compound & symmetry & method & result & experiment \\
\hline
TeS & P3₁21, #152 & HSE06 hybrid DFT & calculated smallest direct gap 1.46 eV & - \\
GaLiTe₂ & P3m1, #156 & HSE06 hybrid DFT & calculated smallest direct gap 0.42 eV; calculated E_g (with SOC) 0.15 eV & GaLiTe2 (chalcopyrite, I-42d): band gap 2.41 eV (single crystal, 298 K), band gap 2.31 eV \\
Ca3CdO4 & Cmmm & HSE06 hybrid DFT & calculated smallest direct gap 4.55 eV; calculated E_g (with SOC) 4.25 eV & - \\
Li2MgSiTe4 & Pc & HSE06 hybrid DFT & calculated smallest direct gap 2.63 eV; calculated E_g (with SOC) 2.25 eV & - \\